Computed values

crystal & symmetry & functional & E_f [eV per atom] \\
\hline
Al4 Ba2 Ga3 Ge1 & P-4m2, no. 115 & GGA-PBEsol & -0.4 \\